DFT results

HSE06@PBE run on cubic TaKO₃ finished: computed band gap = 3.88 eV; vs lab value: band gap = 3.57 eV (cubic perovskite, electroreflectance)